DFT results

Task: estimate the GGA-PBEsol result for Sm-substituted polar orthorhombic Hf₀.₅Zr₀.₅O₂ with Sm on 18.8% of cation sites and 4.69% of the O sites vacant to compensate it (stress-free, one quasi-random Hf13Zr13Sm6O61 cell, single domain, axis 1 the long one and 3 along the polarization as counted from fluorite) (remark: not checked against measurements; the polar phase is strongly distorted; a more distorted form of the stress-free polar phase is lower).
Answer: piezoelectric constant d33 -2.1 pm/V, piezoelectric constant d31 3.5 pm/V, piezoelectric constant d32 -1.7 pm/V, piezoelectric constant d15 1.5 pm/V, piezoelectric constant d24 12.3 pm/V and piezoelectric constant d33,f of a clamped film (along c) -1.60 pm/V

Task: estimate the r²SCAN result for wz-AlN:Zn,Sn with 12.5% Zn and 12.5% Sn as percentages of all cation sites (stress-free, one quasi-random Al36Zn6Sn6N48 cell, single domain) (remark: the same calculation in r2SCAN+rVV10 missed its lab check).
Answer: piezoelectric constant d33 5.5 pm/V, piezoelectric constant d31 -2.4 pm/V, piezoelectric constant d15 -3.4 pm/V and piezoelectric constant d33,f of a clamped film (along c) 4.08 pm/V

Q: What does r²SCAN give for Hf₀.₅Zr₀.₅O₂ doped with 12.5% V (cation-site basis) in the polar orthorhombic Pca2_1 phase, with 3.12% cation vacancies (cation-site basis) as charge compensation (stress-free, one quasi-random Zr14Hf13V4O64 cell, single domain, axis 1 the long one and 3 along the polarization as counted from fluorite) (remark: not checked against measurements; the polar phase is strongly distorted; uncertain, as one strain is very soft)?
A: The piezoelectric constant d33 is -6.5 pm/V, the piezoelectric constant d31 is -17.9 pm/V, the piezoelectric constant d32 is 1.7 pm/V, the piezoelectric constant d15 is -18.9 pm/V and the piezoelectric constant d24 is 5.4 pm/V.

Q: What does GGA-PBEsol give for wurtzite Al0.75Sc0.25N with Ga on 16.7% of the cation sites (stress-free, one quasi-random Al28Sc12Ga8N48 cell, single domain) (remark: the same calculation in r2SCAN+rVV10 missed its lab check)?
A: The piezoelectric constant d33 is 14.5 pm/V, the piezoelectric constant d31 is -5.5 pm/V, the piezoelectric constant d15 is -3.1 pm/V and the piezoelectric constant d33,f of a clamped film (along c) is 8.73 pm/V.